When HN(CH3)2* → N(CH3)2* + H* on the Ni/Si-terminated NiSi(010) surface (lattice parameters b < a < c) is calculated with rev-vdW-DF2 (remark: not checked against measurements), the reaction energy with each species adsorbed separately is -0.21 eV. When the reaction AlFI2* → AlI2* + F* on Al-terminated NiAl(100) is calculated with r2SCAN+rVV10//rev-vdW-DF2 (remark: this method puts whole depositions too far uphill; an adsorbate has partly split), the reaction energy with each species adsorbed separately is 0.03 eV. When NHN* → N2* + H* on Rh(100) is calculated with rev-vdW-DF2 (remark: not checked against measurements), the reaction energy with each species adsorbed separately is -0.32 eV. We ran optB88-vdW//rev-vdW-DF2 on the reaction CCHCHCHC* → CHCHCHC* + C* on theta-CuAl2(101) with mixed Al/Cu termination (remark: not checked against measurements; the surface itself rearranges) and found that its reaction energy with each species adsorbed separately is 0.50 eV. When CH3CHOH* → CH3CHO* + H* on Pt(111) is calculated with optB88-vdW//rev-vdW-DF2 (remark: not checked against measurements), the reaction energy with each species adsorbed separately is 0.44 eV. We ran r2SCAN+rVV10 on the etch step (*Si)(*SiF)SiF2 + F(g) → (*Si)SiF3 + *SiF• (F• breaking the Si-Si chain bond; once the site has reacted with 1 F2) on slab of Si(110) whose top-layer atoms are each capped with one F (1.25 nm² cell) (remark: not checked against measurements) and found that its E(product) − E(separated reactants) is -3.95 eV. We ran optB88-vdW//rev-vdW-DF2 on the reaction COOH* → CO2* + H* on Si-terminated ZrSi2(021) (axes c < a < b) (remark: not checked against measurements) and found that its reaction energy with each species adsorbed separately is -0.29 eV. When Al(CH3CH(CH2)CH3)3* + NiCl2* → Al(CH3CH(CH2)CH3)3Cl* + NiCl* on the Al-terminated Ni2Al3(10-11) surface is calculated with optB88-vdW//rev-vdW-DF2 (remark: this method puts whole depositions too far uphill), the reaction energy with each species adsorbed separately is -0.16 eV. We ran RPBE//rev-vdW-DF2 on the cleavage of CH3N(CH3)CH2C(CH3)O* into CH3N(CH3)CHC(CH3)O* and H* on Al/Cu-terminated η2-CuAl(001) (setting with b shortest and a longest) (remark: not checked against measurements) and found that its reaction energy with each species adsorbed separately is 0.20 eV. When reaction of adsorbed Ir(acac)2 with adsorbed O to Ir(acac)* + CH3C(O)2CHC(CH3)O* on Ir(100) (acac: acetylacetonate) is calculated with rev-vdW-DF2 (remark: this method puts whole depositions too far uphill), the reaction energy with each species adsorbed separately is -0.04 eV. When the reaction MoF5* + Si* → MoF4* + SiF* on Mo/Si-terminated tetragonal MoSi2(110) is calculated with rev-vdW-DF2 (remark: this method puts whole depositions too far uphill), the reaction energy with each species adsorbed separately is -0.74 eV. We ran RPBE//rev-vdW-DF2 on the Ru(0001) surface step CH3OH(a) → CH3O(a) + H(a) (1.9 MeCp/nm² preadsorbed) (1.59 nm² cell) (remark: not checked against measurements) and found that its reaction energy with each species adsorbed separately is -0.48 eV.